Computed values

Compound & Symmetry & Case & Functional & Remark & Result \\
\hline
InSb$_{2}$Te$_{4}$ & R$\bar{3}$m & - & vdW-DF3-opt2 & - & magnetic moment 0.00 μB per atom \\
KZnSb & P63/mmc & - & r2SCAN+rVV10 & - & density 4.12 g/cm³; energy above competing phases -99 meV/atom; cohesive energy 2.30 eV/atom \\
Zr4V4Ni3Ru & Pm & (001) surface, slab: large & BEEF-vdW, on RPBE's structures & - & adsorption energy of CO by BEEF-vdW -2.38 eV \\
ZnBe$_{2}$Te$_{3}$ & Cc & - & r2SCAN+rVV10 & - & volume 24.2 Å³ per atom \\
LiZn$_{2}$GaSe$_{4}$ & I$\bar{4}$2m & - & G0W0 from r2SCAN & - & calculated band gap by G0W0 3.25 eV \\
Li2HgSnSe4 & Pc & (100) surface & r2SCAN+rVV10 & - & surface energy 0.44 J/m² \\
GdSb$_{2}$O$_{4}$I & P4/mmm & - & DFT-HSE06 & - & calculated band gap 1.38 eV \\
ScRh$_{16}$Pt$_{7}$ & Cm & - & DFT-r2SCAN & - & formation energy -0.13 eV per atom \\
MgAlAsTe & R3m & - & r2SCAN+rVV10 & - & volume 27.2 Å³ per atom \\
(021)-oriented Sr$_{2}$Ni$_{9}$Zn surface & Cmmm & - & DFT-r2SCAN & - & surface energy 1.51 J/m² \\
MgRuGa & I4mm & - & DFT-r2SCAN & - & volume 15.3 Å³ per atom \\
(11$\bar{2}$1)-oriented CrSi2-type tantalum digermanide surface & - & - & DFT-r2SCAN & on (11−21), with the saddle 0.13 eV below the gas & barrier to splitting gaseous H2 in r2SCAN 0 eV \\
W8Cr & I4/mmm & - & DFT-r2SCAN & - & bulk modulus 313 GPa \\
Tl24Zn7SnCl40 & I-4m2 & (101) surface & DFT-r2SCAN & - & surface energy 0.17 J/m² \\
(10$\bar{1}$)-oriented Bi$_{3}$InTa$_{4}$O$_{16}$ surface & P1 & - & DFT-r2SCAN & - & surface energy 0.90 J/m² \\
LiAg23(PO4)8 & I-4 & - & r2SCANh & - & calculated band gap with spin-orbit coupling 1.52 eV; density 6.27 g/cm³; energy above competing phases 12 meV/atom \\